{"compound": "cubic WRu3", "space_group": "Pm-3m", "method": "HSE06", "remark": "doubtful: it includes the strain energy of another functional's geometry", "energy relative to the P63/mmc structure [meV/atom]": 56.92}
{"compound": "monoclinic AuSn", "space_group": "P21/m", "method": "HSE06", "remark": "doubtful: it includes the strain energy of another functional's geometry", "energy relative to the P63/mmc structure [meV/atom]": 41.01}
{"compound": "trigonal Hf2N2Se", "space_group": "P-3m1", "method": "r2SCAN", "energy relative to the P63/mmc structure [meV/atom]": 14.13}
{"compound": "cubic BN (boron nitride)", "space_group": "F-43m", "method": "LDA", "energy relative to the P63/mmc structure [meV/atom]": -64.67}